Calculated properties

1. Cs2ZnSeSO6 (space group R-3m), R-3m order with 0% unlike pairs: GGA-PBEsol crystallographic density D_x 4.840 g/cm3, nearest-neighbor distance averaged over all atoms 1.949 angstrom, unit-cell parameter a 5.522 angstrom, lattice parameter c 41.96 angstrom
2. cubic NaLaFeTaO₆ (space group F-43m), at 6 gigapascals: GGA-PBEsol (remark: doubtful) unit-cell parameter a 7.621 angstrom, crystallographic density D_x 7.424 g/cm3, nearest-neighbor distance averaged over all atoms 2.037 angstrom, min. Na–1NN distance 2.695 angstrom, d_max from Na to its first coordination shell 2.695 angstrom, volume change -8.148 %
3. monoclinic Ge₅SiN₈ (space group Pm), uniaxially strained by -1% along [010]: GGA-PBEsol mean atomic volume 12.0 Å³/atom
4. CoZr3Ni2Si3 (space group P3m1): GGA-PBE (remark: doubtful) average DOS within approximately ±0.2 eV of the Fermi level 0.571 states/eV per atom
5. orthorhombic strontium titanium trioxide (SrTiO₃) (space group Amm2), +2% equibiaxial strain in (010): GW (G0W0 from PBEsol) computed minimum direct band gap 4.260 eV [measured: unstrained SrTiO3 (cubic perovskite, Pm-3m): smallest direct gap = 3.75 eV (Γ-Γ)]
6. Y4Al4Ge3Si (space group Amm2): GGA-PBE computed band gap 0.00 eV
7. HfZrTiSe₆, freestanding sheet, +2.4% equibiaxial in-plane strain: GGA-PBE energy difference ΔE with respect to the unstrained lattice 9.544 meV/atom, average in-plane stress (tensile positive) 1.701 N/m
8. orthorhombic MnPtNi₂ (space group Pmm2), +2% equibiaxial strain in (001): GGA-PBEsol d_max from Mn to its first coordination shell 2.754 angstrom, strain perpendicular to the (001) plane -1.782 %